DFT results

[r2SCAN+rVV10] Ge(111), with one H on each top Ge atom, etch step (*Ge)GeHF2 → *GeF + GeHF(g) (GeHF leaving), 1.25 nm² cell: change in outward dipole moment per cell after the reaction step and removal of any gaseous product, relative to the surface before the step = 0.06 e Å
[r2SCAN+rVV10] Si(110), with one H on each top Si atom, etch step (*Si)SiF3 + F2(g) → *SiF + SiF4(g) (F2 breaking the last Si-Si back bond; once the site has reacted with 2 HF), 1.25 nm² cell (remark: may include the relief of strain in an etched pit): change in outward dipole moment per cell after the reaction step and removal of any gaseous product, relative to the surface before the step = 0.12 e Å